Simulation summary

atomic Br adsorbed on Si-terminated hexagonal MoSi2(10-11) / rev-vdW-DF2 (remark: the surface itself rearranges) / ΔE_ZPE upon adsorption 0.02 eV / q_ads (Bader) -0.56 e / work-function difference between the surface with and without the adsorbate, one adsorbate per 1.07 nm² -0.16 eV / ω_max of the adsorbate (harmonic) 154 cm^-1
gas-phase reaction Rh(EtCp)(chd) → Rh(cyclo[CH2CHCHCHCHCH]) + EtCpH, EtCpH: 1-ethylcyclopentadiene, chd: 1,3-cyclohexadiene / rev-vdW-DF2//PBE0-D3(BJ) (remark: the same calculation in ωB97M-V missed its lab check on main-group barriers; the saddle lies below the separated products) / Eyring activation enthalpy at 298 K (single step) 243.7 kJ/mol
clean Cu(111), reaction C11H19O2* + H2O → Hthd + OH* at a full inhibitor layer of 2,2,6,6-tetramethyl-3,5-heptanedione (enol) (bound by Hthd → C11H19O2* + ½ H2; 1.3 per nm²), 1.48 nm² cell / r2SCAN+rVV10 / d_TS(H–O) of the bond formed in the reaction 1.17 Å / O–H separation at the saddle point for the bond that breaks 1.23 Å / O-Cu interatomic distance at the TS geometry (min. of 5 bonds broken in the reaction) 2.01 Å / longest oxygen–copper distance in the transition state among the 5 such bonds broken in the reaction 3.47 Å / lower limit of the transition-state imaginary frequency 386 cm^-1 / zero-point energy of the transition state less that of the separated reactants 0.00 eV
c-BP, Si-for-B substitution (Si_B), charge +1, no free-carrier scattering, 1e20 defects/cm³ / HSE06 (partly with r2SCAN force constants) + T-matrix and Boltzmann transport (remark: the same calculation in r2SCAN missed its lab check on dopants that give free carriers) / lattice thermal conductivity at 300 K with defect scattering from the mass difference only 390 W/(m K) / lattice thermal conductivity κ_L at 300 K including only the force-constant perturbation of the defect 387 W/(m K)
PO(a) → O(a) + P(a) dissociation step on the Si-terminated NiSi2(111) facet / rev-vdW-DF2 (remark: this method missed its lab check) / forward barrier E_a,fwd, referenced to the adsorbed reactant 0.79 eV
tetragonal (P4mm) PbTiO3(001) sandwiched between short-circuited Pd(001) electrodes, 16 cation planes thick, ending in TiO2 below and PbO above, fcc Pd strained to fit the film, abrupt single-domain model, polarized away from the top interface / RPBE on r2SCAN+rVV10 geometries (remark: not checked against measurements; carriers spilled into the film in r2SCAN+rVV10, so barriers and fields reflect a pinned band edge, not the interface) / out-of-plane electric field in the film (negative when opposite to the polarization) -4.5 MV/cm
gas-phase ion-pair formation e⁻ + ZnEt2(py) → ZnEt(py)⁺ + C2H5⁻ + e⁻, py: pyridine / B2GP-PLYP-D3(BJ)//ωB97X-D3(BJ) (remark: not checked against measurements) / 0 K thermochemical threshold energy 7.63 eV
wurtzite Al0.75Sc0.25N with compensating vacancies on 2.08% of the cation sites and compensating vacancies on 2.08% of the N sites, stress-free, one quasi-random Al35Sc12N47 cell / LDA (remark: the same calculation in r2SCAN+rVV10 missed its lab check) / ε_∞ perpendicular to c 5.21 / high-frequency relative permittivity ε_∞ along c 5.56